Computed values

Within PBEsol, Si: the Si(001) surface with 1 B, 2 P and 1 H added, structure c62e81 is found to have an energy relative to the starting structure of -1.69 eV.